Simulation summary

missing O atom with 2 H atoms added, near the boundary of amorphous ZrO2 on amorphous SiO2, 1.2 Å into the amorphous ZrO2 from interface 1
functional: hybrid DFT (HSE06)
remark: one site in one model; the defect moves or rebonds away from this site; a lower structure may be missing; the passivant doesn't stay bonded at the defect; a nearby site is lower; a lower state of another sort isn't counted; not checked against measurements
E_bind(2 H) referenced to free atoms, positive for binding, at EF = EV of a-ZrO2: 10.01 eV
energy required to remove 2 H as free atoms, with EF at the mid-gap of amorphous ZrO2: 4.94 eV

O vacancy with 2 H atoms added near the interface between amorphous Al2O3 and monolayer WSe2, 1.7 Å into the amorphous Al2O3 from interface 1
functional: HISS
remark: one site in one model; includes a wider rearrangement of the stack; not checked against measurements
passivation energy gain relative to 2 free H atoms (positive = bound), for charge +1 both with and without the added atoms: 5.24 eV
binding energy (positive if bound) relative to 2 free H atoms (Fermi level at mid-gap of monolayer WSe2): 4.90 eV

O vacancy with 2 H atoms added near the interface between amorphous HfO2 and monolayer MoS2, 1.1 Å into the amorphous HfO2 from interface 1
functional: HISS
remark: one site in one model; the defect moves or rebonds away from this site; a lower structure may be missing; not checked against measurements
passivation energy gain relative to 2 free H atoms (positive = bound), for charge +2 both with and without the added atoms: 4.21 eV

an O vacancy with added 2 H near the interface of amorphous HfO2 on amorphous SiO2, 5.5 Å into the amorphous HfO2 from interface 1
functional: HISS
remark: one site in one model; a lower structure may be missing; not checked against measurements
passivation energy gain relative to 2 free H atoms (positive = bound), for charge +2 both with and without the added atoms: 5.77 eV

V_As carrying 2 extra H atoms near the Al2O3 interface with cation-terminated In0.5Ga0.5As(001), 2.0 Å into the In0.5Ga0.5As from interface 1, the upper cation-terminated (001) face of In0.5Ga0.5As against Al2O3
functional: HISS
remark: one site in one model; the passivant doesn't stay bonded at the defect; includes a wider rearrangement of the stack; its depth differs with its charge; not checked against measurements
passivation energy gain relative to 2 free H atoms (positive = bound), for charge +3 both with and without the added atoms: 5.60 eV
passivation energy gain relative to 2 free H atoms (positive = bound), for charge +2 both with and without the added atoms: 5.49 eV

an In vacancy with added 2 H near the interface of amorphous HfO2 on amorphous In2O3, 0.8 Å into the amorphous In2O3 from interface 1
functional: hybrid DFT (HSE06)
remark: one site in one model; the carrier is trapped on other atoms nearby; not checked against measurements
passivation energy gain relative to 2 free H atoms (positive = bound), for charge 0 both with and without the added atoms: 9.03 eV

V_Si with 2 H atoms added, near the interface of Si3N4 on Si(001), 1.2 Å into the Si from interface 1
functional: HISS
remark: one site in one model; includes a wider rearrangement of the stack; its rebonding leaves an atom further out short of a bond; not checked against measurements
passivation energy gain relative to 2 free H atoms (positive = bound), for charge 0 both with and without the added atoms: 6.74 eV
energy released on binding 2 free H atoms, EF = E_VBM of Si: 6.74 eV